Computed values

niobium oxide dibromide [C2, No. 5] | r2SCAN+D3(BJ)-ATM | mean atomic volume 23.2 Å³ per atom